rev-vdW-DF2//r2SCAN+rVV10 run on BuNH2 adsorbed on dried amorphous SiO2, with strained, exposed Si and 1.4 free OH per nm², molecularly adsorbed at 0.69 per nm² (remark: the same calculation in r2SCAN+rVV10 missed its lab check; one small patch, and a learned potential made the glass; the surface is metastable, as it has a lower form) finished: adsorption energy (negative if bound) = -1.99 eV